First-principles data

Q: What does HSE06 hybrid DFT give for substitutional Mn on the Mg site in normal spinel magnesium aluminum oxide?
A: The nearest-neighbor Mn-O distance (charge state +3) is 1.69 angstrom, the distance of the Mn atom from the lattice site, charge +3 is 0.01 angstrom, the nearest-neighbor Mn-O distance (charge state +2) is 1.77 angstrom, the distance of the Mn atom from the lattice site, charge +2 is 0.01 angstrom, the nearest-neighbor Mn-O distance (charge state +1) is 1.88 angstrom and the distance of the Mn atom from the lattice site, charge +1 is 0.02 angstrom.

Q: What does DD-RSH-CAM give for substitutional Mn on the Zr site in HZO (space group P2₁, no. 4) (an ordered alloy)?
A: The nearest-neighbor Mn-O distance (charge state -2) is 2.10 angstrom, the distance of the Mn atom from the lattice site, charge -2 is 0.10 angstrom, the nearest-neighbor Mn-O distance (charge state -3) is 2.09 angstrom and the distance of the Mn atom from the lattice site, charge -3 is 0.11 angstrom.

Task: estimate the DD-RSH-CAM result for Mn on Zr's site in Pb2ZrTiO6 (space group R3m).
Answer: nearest-neighbor Mn-O distance (charge state -2) 2.07 angstrom, distance of the Mn atom from the lattice site, charge -2 0.15 angstrom, nearest-neighbor Mn-O distance (charge state -3) 2.07 angstrom and distance of the Mn atom from the lattice site, charge -3 0.14 angstrom